We ran r2SCAN+rVV10 shifted to the HSE06 gap on monoclinic NpO2(IO3)2 (P2_1/c) and found that its principal index of refraction at λ = 589 nm with vibration direction 56° from c is 1.90, its b-axis refractive index at 589 nm is 2.08 and its refractive index at 589 nm in a direction 28° from the a axis is 2.08.

When rhombohedral Sc8CP3Te3 (R-3m) is calculated with r2SCAN, the total DOS at the Fermi energy calculated with SOC is 0.78 per eV per atom.

When rhombohedral Y2PTe (R3m) is calculated with r2SCAN+rVV10, the light transmittance τ_v of a 10 nm layer is 44 %, the hyperbolic spectral bandwidth Δ(ħω) is 0.60 eV and the mean imaginary part of the interband dielectric function from 800 to 2500 nm is 1.6.

We ran r2SCAN+rVV10 shifted to the HSE06 gap on monoclinic Zn3Te2Se (Cc) and found that its refractive index n (λ → ∞) is 2.66, its ε_inf is 7.08, its n at 589 nm is 2.92, its optical anisotropy Δn in the long-wavelength limit is 0.003, its birefringence (λ = 589 nm) is 0.013 and its direct-transition absorption onset at α = 1 × 10⁴ cm⁻¹ is 2.30 eV.